When LuAg2 in I4/mmm is calculated with PBE, the lowest Γ-point phonon frequency excluding acoustic modes (imaginary reported as negative) is 108.4 1/cm.
We ran PBEsol on NaCl-type HfC (applied [001]–[110] shear of +1.5%) and found that its lowest Γ-point phonon frequency excluding acoustic modes (imaginary reported as negative) is 445.6 1/cm, its total EPC strength λ is 0.178 and its conduction-electron mean free path at room temperature is 23.98 nm.
When Ta2RuCu in I4/mmm is calculated with r2SCAN, the lowest Γ-point phonon frequency excluding acoustic modes (imaginary reported as negative) is 112.0 1/cm.
When YScInN3 in I4mm is calculated with PET-MAD-S 1.6 (machine-learned potential), the lowest Γ-point phonon frequency excluding acoustic modes (imaginary reported as negative) is 121.0 1/cm.
When dolomite-type SrB2SnO6 in R-3 is calculated with PBEsol, the lowest Γ-point phonon frequency excluding acoustic modes (imaginary reported as negative) is 117.0 1/cm, the κ_l,avg (300 K) is 7.241 W/m·K, the lattice thermal conductivity perpendicular to the c axis at room temperature is 8.181 W/m·K, the lattice thermal conductivity κ_L along c at room temperature is 5.360 W/m·K and the average lattice thermal conductivity of the isotopically pure crystal at room temperature is 7.329 W/m·K.
We ran PBEsol on hcp K in P6_3/mmc and found that its lowest Γ-point phonon frequency excluding acoustic modes (imaginary reported as negative) is 33.59 1/cm.
We ran PBEsol on WMoGe2Si2 in P4mm and found that its lowest Γ-point phonon frequency excluding acoustic modes (imaginary reported as negative) is 137.3 1/cm, its ρ_ph(300 K) in the ab plane is 22.47 micro-ohm cm, its phonon-induced electrical resistivity in the c direction at room temperature is 13.43 micro-ohm cm, its total EPC strength λ is 0.105 and its conduction-electron mean free path at room temperature is 26.54 nm.
When TiMoN2 in P-6m2 is calculated with PBEsol, the lowest Γ-point phonon frequency excluding acoustic modes (imaginary reported as negative) is 184.0 1/cm, the ρ_ph(300 K) in the ab plane is 49.93 micro-ohm cm, the phonon-induced electrical resistivity in the c direction at room temperature is 77.24 micro-ohm cm, the total EPC strength λ is 0.823 and the conduction-electron mean free path at room temperature is 2.171 nm.